MACE-MPA-0+D3(BJ) (machine-learned potential) run on Bi4S3Se3 [C2/m, no. 12] finished: V/N = 27 Å³ per atom